Computed values

monolayer MoSe2 on a polar monolayer of CuBiP2Se6, 2×2 on 1×1 cells, the polar layer strained to fit, as the polar layer's dipole switches from away from MoSe2 to toward it / HSE06-D3(BJ) on r²SCAN+rVV10 geometries (remark: not checked against measurements) / Δ[φ(vacuum above) − φ(vacuum below)]: 0.581 V
monolayer GaSe-type AlS on a polar monolayer of CuInP2S6, √3×√3 on 1×1 cells, rotated by 30°, the polar layer strained to fit, as the polar layer's dipole switches from away from GaSe-type AlS to toward it / HSE06-D3(BJ) on r²SCAN+rVV10 geometries (remark: not checked against measurements) / Δ[φ(vacuum above) − φ(vacuum below)]: 1.076 V